Computed values

We ran DFT (PBEsol) on Ga4P2SbAs [Pm] (2/2 SL) and found that its mean distance from As to its 4 nearest neighbours is 2.449 Å and its mean distance from Sb to its 4 nearest neighbours is 2.575 Å.
We ran vdW-DF-cx on an atomically thin sheet of MnBi2Te4 (2L, θ = 0°, Te aligned over a deeper Te atom) and found that its electron affinity is 3.93 eV.
When an atomically thin sheet of TiSSe is calculated with vdW-DF-cx, the formation energy is -1.24 eV per atom.
We ran DFT (PBE) on Ag2Cu2NiPdSn2 [Pm] (2/2 SL) and found that its density of states within about 0.4 eV of the Fermi level is 0.447 states/eV per atom.
When Ti2MoWC2 [P3m1] (1 + 1 superlattice) is calculated with DFT (PBEsol), the volume is 12.3 Å³ per atom.
When AuCuPd [P2/c] (2/2 SL) is calculated with PET-OMat-S (machine-learned potential), the formation energy is -0.06 eV per atom.
When HfZrN2 [P-6m2] is calculated with DFT-LDA, the density of states within about 0.4 eV of the Fermi level is 0.243 states/eV per atom.
When rhombohedral nickel subsulphide is calculated with PET-OMat-S (machine-learned potential), the formation energy is -0.36 eV per atom. In the lab, it shows a formation enthalpy of -202.9 kJ/mol (298 K).